At the r2SCAN+rVV10 level, Br2Rb5Sb2 (space group Cmce) shows a number of 4p electrons per rubidium atom in filled states of 6.0, a Rb 4p-band center vs. EF (occupied states) of -12.27 eV, a number of 5s electrons per antimony atom in filled states of 1.7, a Sb 5s-band center vs. EF (occupied states) of -8.28 eV, a number of 5p electrons per antimony atom in filled states of 4.1 and a Sb 5p-band center vs. EF (occupied states) of -1.35 eV. At the r2SCAN level, CaIrMnP2 (space group I-4m2) shows a N(EF) of 0.30 per eV per atom.